free-standing (001) slab of polar orthorhombic (Pca21) Hf0.5Zr0.5O2 with 6 cation layers, polar axis c, Hf and Zr in alternate planes, 1×2 cell, with 2 × (OH⁻ added on the positive face and H⁺ added on the negative face), doped with 1 Zn for Hf and 1 O vacancy per 53 Å² cell, dopants in the outermost cation layer at the polarization's negative face; PBEsol on r²SCAN+rVV10 geometries (remark: not checked against measurements; includes a lasting rearrangement of the host; sensitive to the arrangement of H); ΔE_vac(doped) − ΔE_vac(undoped) with ΔE_vac taken as positive minus negative polar face: -0.86 eV
free-standing (111) slab of polar orthorhombic (Pca21) ZrO2 with 6 cation layers, polar axis c, with 1 × (OH⁻ added on the positive face and H⁺ added on the negative face), doped with 1 La for Zr and 1 interstitial H per 46 Å² cell, dopants in the outermost cation layer at the polarization's negative face; PBEsol on r²SCAN+rVV10 geometries (remark: not checked against measurements; sensitive to the arrangement of H); ΔE_vac(doped) − ΔE_vac(undoped) with ΔE_vac taken as positive minus negative polar face: 0.96 eV
free-standing (111) slab of polar orthorhombic (Pca21) HfO2 with 6 cation layers, polar axis c, with 1 × (OH⁻ added on the positive face and H⁺ added on the negative face), doped with 1 Si for Hf per 45 Å² cell, dopants in the outermost cation layer at the polarization's positive face; LDA on r²SCAN+rVV10 geometries (remark: not checked against measurements; sensitive to the arrangement of H); ΔE_vac(doped) − ΔE_vac(undoped) with ΔE_vac taken as positive minus negative polar face: -0.28 eV
free-standing (001) slab of polar orthorhombic (Pca21) Hf0.5Zr0.5O2 with 6 cation layers, polar axis c, Hf and Zr in alternate planes, 1×2 cell, with 2 × (OH⁻ added on the positive face and H⁺ added on the negative face), doped with 1 Y for Hf and 1 interstitial H per 53 Å² cell, dopants in the outermost cation layer at the polarization's positive face; LDA on r²SCAN+rVV10 geometries (remark: not checked against measurements; includes a lasting rearrangement of the host; sensitive to the arrangement of H); ΔE_vac(doped) − ΔE_vac(undoped) with ΔE_vac taken as positive minus negative polar face: -0.54 eV
wurtzite AlN (0001) slab model (space group P63mc, 7 cation layers, no substrate), 2×2 cell, with 3 × (OH⁻ added on the positive face and H⁺ added on the negative face), doped with 1 Sc for Al per 33 Å² cell, dopants in the outermost cation layer at the polarization's negative face; LDA on r²SCAN+rVV10 geometries (remark: not checked against measurements; sensitive to the arrangement of H); ΔE_vac(doped) − ΔE_vac(undoped) with ΔE_vac taken as positive minus negative polar face: -0.11 eV
free-standing (111) slab of polar orthorhombic (Pca21) HfO2 with 6 cation layers, polar axis c, with 1 × (OH⁻ added on the positive face and H⁺ added on the negative face), doped with 2 La for Hf and 1 O vacancy per 45 Å² cell, dopants in the middle layers; r²SCAN on r²SCAN+rVV10 geometries (remark: not checked against measurements; sensitive to the arrangement of H; its sign can depend on which middle layer the dopants took); ΔE_vac(doped) − ΔE_vac(undoped) with ΔE_vac taken as positive minus negative polar face: -0.03 eV
free-standing (111) slab of polar orthorhombic (Pca21) ZrO2 with 6 cation layers, polar axis c, 1×2 cell, with 2 × (OH⁻ added on the positive face and H⁺ added on the negative face), doped with 2 Y for Zr and 1 O vacancy per 92 Å² cell, dopants in the middle layers; r²SCAN on r²SCAN+rVV10 geometries (remark: not checked against measurements; sensitive to the arrangement of H; its sign can depend on which middle layer the dopants took); ΔE_vac(doped) − ΔE_vac(undoped) with ΔE_vac taken as positive minus negative polar face: -0.35 eV
free-standing (001) slab of polar orthorhombic (Pca21) HfO2 with 6 cation layers, polar axis c, 1×2 cell, with 2 × (OH⁻ added on the positive face and H⁺ added on the negative face), doped with 1 Al for Hf and 1 F for O per 52 Å² cell, dopants in the middle layers; PBEsol on r²SCAN+rVV10 geometries (remark: not checked against measurements; includes a rearrangement of a face; sensitive to the arrangement of H; its sign can depend on which middle layer the dopants took); ΔE_vac(doped) − ΔE_vac(undoped) with ΔE_vac taken as positive minus negative polar face: -1.57 eV
free-standing (111) slab of polar orthorhombic (Pca21) ZrO2 with 6 cation layers, polar axis c, with 1 × (OH⁻ added on the positive face and H⁺ added on the negative face), doped with 1 Si for Zr per 46 Å² cell, dopants in the middle layers; r²SCAN+rVV10 (remark: not checked against measurements; sensitive to the arrangement of H; its sign can depend on which middle layer the dopants took); ΔE_vac(doped) − ΔE_vac(undoped) with ΔE_vac taken as positive minus negative polar face: 0.33 eV
free-standing (001) slab of polar orthorhombic (Pca21) HfO2 with 6 cation layers, polar axis c, 1×2 cell, with 2 × (OH⁻ added on the positive face and H⁺ added on the negative face), doped with 2 N for O and 1 O vacancy per 52 Å² cell, dopants in the middle layers; r²SCAN on r²SCAN+rVV10 geometries (remark: not checked against measurements; the doped film is only metastable; includes a rearrangement of a face; sensitive to the arrangement of H; its sign can depend on which middle layer the dopants took); ΔE_vac(doped) − ΔE_vac(undoped) with ΔE_vac taken as positive minus negative polar face: -0.32 eV
wurtzite AlN (0001) slab model (space group P63mc, 7 cation layers, no substrate), 2×2 cell, with 3 × (OH⁻ added on the positive face and H⁺ added on the negative face), doped with 1 Y for Al per 33 Å² cell, dopants in the outermost cation layer at the polarization's negative face; r²SCAN on r²SCAN+rVV10 geometries (remark: not checked against measurements; includes a lasting rearrangement of the host; sensitive to the arrangement of H); ΔE_vac(doped) − ΔE_vac(undoped) with ΔE_vac taken as positive minus negative polar face: 1.99 eV
a free-standing (001) film of 6 cation layers cut from polar orthorhombic (Pca21) ZrO2, polar axis c, 1×2 cell, with 2 × (OH⁻ added on the positive face and H⁺ added on the negative face), doped with 2 Nd for Zr and 1 O vacancy per 53 Å² cell, dopants in the outermost cation layer at the polarization's positive face; r²SCAN on r²SCAN+rVV10 geometries (remark: not checked against measurements; includes a lasting rearrangement of the host; sensitive to the arrangement of H); ΔE_vac(doped) − ΔE_vac(undoped) with ΔE_vac taken as positive minus negative polar face: -0.29 eV